First-principles data

Tl3SnBr6 (space group R-3) | r2SCAN+rVV10 | average net Bader charge per Tl atom 0.69 e | average net Bader charge per Sn atom 1.49 e | average net Bader charge per Br atom -0.59 e
Cd$_4$Be$_3$Si$_3$O$_{12}$S (space group P-43n, no. 218) | DFT (r2SCAN) | average net Bader charge per Cd atom 1.26 e | average net Bader charge per Be atom 1.77 e | average net Bader charge per Si atom 3.32 e | average net Bader charge per O atom -1.62 e | average net Bader charge per S atom -0.90 e